Task: estimate the r2SCAN ΔSCF on r2SCAN+rVV10 geometries result for a C atom (in C2H7N, which has no bond to the surface; bonded to 3 H and N; one of 2 alike) of reacted Zr(NMe2)4 (split into C6H18N3Zr (on Hf and O) and C2H7N (with H from the slab, with no bond to the surface)) on hydroxylated (-111) surface of monoclinic HfO2 with 2.3 terminal and 2.3 bridging OH groups per nm² (surface concentration Γ = 0.76 nm⁻²) (remark: not checked against measurements; other products may be lower).
Answer: ΔBE C 1s vs. isolated Zr(NMe2)4 molecule (C bonded to 3 H and N, 8-atom average) -0.13 eV, initial-state part of the C 1s shift (relative to C bonded to 3 H and N in gaseous Zr(NMe2)4, a mean over 8 such atoms) 0.52 eV and final-state (screening) part of the C 1s shift relative to C bonded to 3 H and N in gaseous Zr(NMe2)4, a mean over 8 such atoms -0.65 eV

Q: What does HSE06 ΔSCF on r2SCAN+rVV10 geometries give for a C atom (in C5H5Ni; bonded to H, 2 C and Ni; one of 5 alike) of the adsorbed product of the step O-H* + NiCp2 → O-Ni(C5H5)* + CpH on α-cristobalite SiO2(101) with 4.9 single silanols per nm² (coverage 0.61 per nm²) (remark: not checked against measurements; the product may have lower forms)?
A: The C 1s BE shift from C with 4 bonded H neighbors in CH4 vapor is -0.21 eV.